Simulation summary

r2SCAN shifted to the HSE06 gap with spin–orbit coupling gives ClCsO3U (P21/m, monoclinic) a direct optical absorption onset E_onset at 1 μm⁻¹ of 3.38 eV, a computed absorption threshold measured from the band-gap energy of 0.03 eV, a direct optical absorption onset E_onset at 10 μm⁻¹ of 3.81 eV, a direct optical absorption coefficient α at λ = 589 nm of 0.00 per μm and an ideal solar cell efficiency η (thickness L = 0.5 μm, direct absorption) of 1.5 %.
DFT (r2SCAN) predicts that Mg4Cu2Ga3 (C2/m) has a Cu–Ga nearest-neighbor distance of 2.51 angstrom and a Mg–Cu nearest-neighbor distance of 2.67 angstrom.
DFT (r2SCAN) predicts that Pt3Rh2Sc4 (C2/m, monoclinic) has an atomic volume of 16.9 Å³ per atom.
r2SCAN+U predicts that AgCrF4 (Pmna) has a computed smallest direct band-gap energy Eg,dir of 2.81 eV.
r2SCAN+rVV10 gives Cu2MgSnTe4 (I-42m) an energy spacing of the two uppermost valence bands of 0.00 eV.
DFT (r2SCAN) gives BFeMo (Pnma, orthorhombic) a Fe–B nearest-neighbor distance of 2.13 angstrom and a Mo–B nearest-neighbor distance of 2.34 angstrom.
DFT (r2SCAN) gives Fe2Pd3Pt2 (C2/m, monoclinic) a d ln M/d ln V of 0.15 and a bulk modulus B of 195 GPa.
r2SCAN+U predicts that CsNiO2 (C2/m) has a zz component of the Cs electric-field-gradient tensor in its principal axis system of 7.37 ×10²¹ V/m², an electric field gradient asymmetry η at the cesium nucleus of 0.29, a magnitude of the Cs quadrupole coupling constant of 0.612 MHz, a highest nuclear quadrupole resonance frequency of cesium of 0.130 MHz, a zz component of the Ni electric-field-gradient tensor in its principal axis system of -11.7 ×10²¹ V/m² and an electric field gradient asymmetry η at the nickel nucleus of 0.53.